{"compound": "Ta(110) with 1/4 ML of substitutional Mo in the topmost layer", "method": "PBEsol", "remark": "the added element's arrangement is assumed", "workfunction [eV]": 4.75}
{"compound": "gaseous Ir(MeCp)(cod)⁻", "system": "doublet, anion of: (1,5-cyclooctadiene)(methylcyclopentadienyl)iridium", "method": "ωB97X-D3(BJ)", "remark": "the ion is at best metastable", "energy of zero-point vibrations [eV]": 7.936}